Computed values

Within DFT (r2SCAN), hexagonal ZrNbMn3Al (P63mc) is found to have a heat of formation of -0.23 eV per atom. Within r²SCAN+rVV10, CuTa2Se4 (P3m1) (no spin) is found to have a heat of formation of -0.76 eV per atom. monoclinic TiRu2P3 (C2/m) was studied in r²SCAN+rVV10, where its heat of formation equals -0.72 eV per atom. GaSiO2(BO3) (P21/c) was studied in DFT (r2SCAN), where its heat of formation equals -2.50 eV per atom. ZnBe2S3 (P21) was studied in r²SCAN+rVV10, where its heat of formation equals -1.13 eV per atom. rhombohedral Li2Ba8Mn2WTe3O24 (R3m) was studied in r²SCAN+U, where its heat of formation equals -2.46 eV per atom. BaHfSe3 (Pnma) was studied in r²SCANh, where its heat of formation equals -1.95 eV per atom. Within DFT (r2SCAN), tetragonal W2Ge (I4/mcm) is found to have a heat of formation of 0.34 eV per atom. Within DFT (r2SCAN), tetragonal Ni3Pd5Ag (I4mm) is found to have a heat of formation of -0.01 eV per atom. Within DFT (r2SCAN), triclinic CuHfO3 (P-1) is found to have a heat of formation of -2.51 eV per atom. Within DFT (r2SCAN), trigonal La3RhSe2 (P-3m1) is found to have a heat of formation of -1.74 eV per atom. Within DFT (r2SCAN), tetragonal BaTi3Ga5 (P4/mmm) is found to have a heat of formation of -0.35 eV per atom. ZnSb2O6 (P42/mnm) was studied in DFT (r2SCAN), where its heat of formation equals -1.60 eV per atom. Within r²SCAN+rVV10, monoclinic Pt3P4 (Pc) is found to have a heat of formation of -0.65 eV per atom. Within DFT (r2SCAN), monoclinic Cu2ZrO5 (P21/m) is found to have a heat of formation of -1.60 eV per atom. monoclinic Sc2SbTe3 (P21/m) was studied in r²SCAN+rVV10, where its heat of formation equals -1.18 eV per atom. orthorhombic CuPtO2 (Pmna) was studied in r²SCAN+U, where its heat of formation equals -0.74 eV per atom. Within DFT (r2SCAN), cubic Ba4Be3Si20 (Pm-3n) is found to have a heat of formation of -0.21 eV per atom. Within r²SCAN+D4, trigonal GeSb4Te4 (P-3m1) is found to have a heat of formation of -0.07 eV per atom. Within DFT (PBEsol), monoclinic IrCuSi2 (C2/c) is found to have a heat of formation of -0.43 eV per atom. monoclinic CaY2Ti2O7 (Cm) was studied in r²SCAN+U, where its heat of formation equals -3.52 eV per atom. Within r²SCAN+rVV10, triclinic IrN2O7 (P1) is found to have a heat of formation of -0.41 eV per atom. Within DFT (r2SCAN), monoclinic Nb4Cr3Cu3 (Cm) is found to have a heat of formation of 0.05 eV per atom. Within DFT (r2SCAN), tetragonal KCN (P4/mmm) is found to have a heat of formation of -0.35 eV per atom. Experimentally, KCN (Fm-3m) has a formation enthalpy of -112.5 kJ/mol (298 K).